Calculated properties

AgSbSe$_{3}$ in C2/m by PET-OMat-S (machine-learned potential) -> arithmetic mean of the Voigt and Reuss shear moduli 10.79 GPa, Hill-averaged Young's modulus 28.87 GPa, Poisson's ratio (Hill) 0.337, polycrystalline longitudinal sound velocity 2.827 km s⁻¹, isotropic aggregate V$_{S}$ 1.400 km s⁻¹, Debye temperature Θ$_{D}$ from the average sound velocity 153.8 K
YbSi3 in I4/mmm, neutral Yb vacancy (12-fold site), 64-atom cell, Yb-rich by MACE-MPA-0 (machine-learned potential) -> energy of formation 2.9 eV
Ti2Co2Pd in P4/mbm by EAM (force field) -> lowest Γ-point phonon frequency excluding acoustic modes (imaginary reported as negative) -49.01 cm⁻¹
Ag$_{4}$In (10$\bar{1}$1) in R$\bar{3}$m, 10.3 Å film by r2SCAN+D3(BJ) -> WF 4.0 eV
LaYAu4 in P4/mmm by r2SCAN meta-GGA -> length of lattice vector a 3.807 angstrom, cell parameter along the c axis 9.262 angstrom, theoretical density 12.56 g/cm^3, ⟨d$_{NN}$⟩ 2.995 angstrom, shortest interatomic distance 2.930 angstrom
SnWMoSe$_{5}$S in Cm by DFT-LDA -> density of electronic states g(E) within roughly 0.4 eV on either side of the Fermi level 0.289 states/eV per atom
InGaAl3P5 in #8, neutral vacant P site (site 2 of 5), 30-site supercell, all Δμ = 0 relative to the elemental phases by r2SCAN meta-GGA -> energy of formation 4.7 eV
HfZrGe$_{2}$O$_{8}$ in Pm, substitutional Ga impurity at the Ge site (site 2 of 2), 1 in 8 by r2SCAN meta-GGA -> length of lattice vector a 4.617 angstrom, cell parameter along the b axis 3.089 angstrom, cell parameter along the c axis 9.311 angstrom, ⟨d⟩ from the doped site to its 6 NNs 2.007 angstrom, relative change in mean atomic volume 0.662 %
silver aluminium selenide (11$\bar{2}$0) in R$\bar{3}$m, 5.6 Å film by DFT (PBEsol) -> EA 4.5 eV
Y$_{2}$Fe$_{3}$Si (10$\bar{1}$0) in P6$_{3}$/mmc, 13.2 Å film by HISS -> magnetic moment 1.2 Bohr magnetons per atom
Y2CBrCl in P1 by HSE06+D3 -> mean atomic volume 23 Å³ per atom
Mg4IrCu2 in R-3m, (0001) surface, 14.1 Å film by DFT-LDA -> WF 3.5 eV
TlPS3 in Immm by HSE06 hybrid DFT -> calculated E$_{g}$ (direct) 2.844 eV
Co4PtNi8 in C2/m, (100) surface, 11.7 Å film by HSE12s -> calculated electronic band gap 0.0 eV
CaNi5Al7 in Imm2, neutral Al-on-Ni antisite (next to 6 Al and 4 Ni), 26-atom cell by r2SCAN meta-GGA -> mean outward relaxation of the nearest neighbours around the defect 0.059 angstrom, max. displacement of host atoms 0.167 angstrom
bismuth(III) selenide in R$\bar{3}$c, neutral Se interstitial, 30-atom cell, Se-rich by SevenNet-l3i5 (machine-learned potential) -> energy of formation 0.4 eV
Fe$_{2}$Co$_{5}$Pd$_{5}$ in C2/m by PET-OMat-S (machine-learned potential) -> bulk modulus K 143 GPa
NaLiTe in Pnma, (001) surface, 8.3 Å film by r2SCAN meta-GGA -> ionisation energy 4.1 eV
Mn$_{3}$Ga$_{2}$Al$_{2}$ (100) in C2/m, 12.1 Å film by HISS -> calculated electronic band gap 0.0 eV
CaYIr (110) in F$\bar{4}$3m, 16.6 Å film by r2SCAN+D3(BJ)-ATM+SOC (remark: doubtful: it includes the strain energy of another functional's geometry) -> specific surface energy 1.1 J/m²
V$_{3}$Au$_{2}$ in I4/mmm by r2SCAN meta-GGA -> formation energy per atom -0.1 eV per atom
Ni$_{3}$In$_{7}$ in Im$\bar{3}$m, neutral In vacancy (7-fold site), 40-atom cell by r2SCAN meta-GGA -> density of electronic states g(E) within roughly 0.4 eV on either side of the Fermi level 0.346 states/eV per atom
InGaSTe in R3m, free-standing 2D crystal, 3 layers by r2SCAN+D3(BJ) -> hole effective mass (harmonic mean over directions) 2.826 mₑ
Sn$_{2}$GeSi$_{11}$ in Cm, substitutional Pb impurity at the Sn site (site 1 of 2), 1 in 6 by HSE06 hybrid DFT -> calculated maximum bandgap in the neighbourhood of the Fermi energy 0.418 eV, calculated energy separation between the highest filled and lowest empty states 0.418 eV
Sr$_{2}$NiRu$_{3}$Ge$_{4}$ in C222 by SOGGA (remark: doubtful: the cell and its end members may not have kept one structure) -> alloy formation enthalpy from the I4/mmm parent compounds SrRu$_{2}$Ge$_{2}$ and SrNi$_{2}$Ge$_{2}$ -10.20 meV atom⁻¹
Mg$_{2}$Ir$_{2}$Al in Immm by r2SCAN meta-GGA -> mean atomic volume 17 Å³ per atom
MgSc$_{2}$Ir, (110)-oriented film, about 9 Å thick (on the ordered crystal's own axes) by HISS -> calculated electronic band gap 0.0 eV
CaBe2Ge2-type SrPd$_{2}$Sb$_{2}$ (100), 11.6 Å film by HSEsol -> WF 4.1 eV
Pt$_{3}$Ag$_{7}$ (110) in Pmm2, 9.2 Å film by vdW-DF-cx (remark: doubtful: it includes the strain energy of another functional's geometry) -> specific surface energy 1.5 J/m²
Ba2Ca2P2O in I4/mmm by DFT (PBEsol) -> bulk modulus K 53 GPa
CsY$_{2}$Br$_{7}$ in Cmmm by DD-r2SCANH -> calculated electronic band gap 5.3 eV
ZrNbAlC in P$\bar{6}$m2, neutral interstitial H, 32-atom cell by HSE06 hybrid DFT -> density of electronic states g(E) within roughly 0.4 eV on either side of the Fermi level 0.268 states/eV per atom